{"compound": "RuAuZnSn", "space_group": "F-43m", "method": "OFR2", "mean atomic volume [Å³ per atom]": 16.1}
{"compound": "TiZnBaSe4", "space_group": "No. 125", "method": "PBEsol", "E_form [eV atom⁻¹]": -1.24}
{"compound": "AlInMgTe4", "space_group": "No. 82", "method": "PBEsol+D3", "mean atomic volume [Å³ per atom]": 31.7}
{"compound": "SrNaAs", "space_group": "No. 216", "method": "r2SCAN", "average electron effective mass [mₑ]": 0.20}
{"compound": "InZnTi4N2", "space_group": "No. 187", "method": "PET-MAD-S 1.6 (machine-learned potential)", "mean atomic volume [Å³ per atom]": 13.6}
{"compound": "Ru2CaSiP", "space_group": "No. 107", "method": "PET-OMat-S (machine-learned potential)", "remark": "without LO-TO splitting", "highest optical phonon frequency at Γ [cm^-1]": 378}
{"compound": "SnSc2Se4", "space_group": "No. 227", "method": "PBEsol", "C44 [GPa]": 6.90, "νH": 0.442, "polycrystalline longitudinal elastic wave velocity vl [km/s]": 3.655, "S-wave velocity of the polycrystalline material [km/s]": 1.182, "θD from the mean sound velocity [K]": 134.0}
{"compound": "Os4Al3Si", "space_group": "P4/mmm", "method": "PET-OMat-S (machine-learned potential)", "E_form [eV atom⁻¹]": -0.40}